Calculations on Mo₃WTe₄SSe₃ in Pm with LAK (remark: doubtful: it includes the strain energy of another functional's geometry) yield a formation energy referenced to the Pm phases of WMo₃S₅Se₃ and WMo₃Te₅Se₃ of 7.140 meV per atom.